Computed values

compound	symmetry	system	theory	surface energy σ [J m-2]
Sc2RuBi intermetallic	P4/mmm, no. 123	(110) surface plane, film 9.2 angstroms in thickness	MACE-MPA-0 (machine-learned potential)	1.01